- Sr2AsPS6 (R3): MACE-MPA-0+D3(BJ) (machine-learned potential) elastic constant C44 2.63 GPa, Poisson's ratio (Hill average) 0.409
- K2AuH (R-3m): PET-MAD-S 1.6 (machine-learned potential) lowest optical phonon at the zone centre (negative if imaginary) 82.72 cm⁻¹
- Gd2Ir3Ga (R-3m): DFT-PBEsol net magnetic moment 2.3 μB per atom
- YCoGa5 (P4/mmm): DFT-PBEsol resistivity at 300 K 13 μΩ cm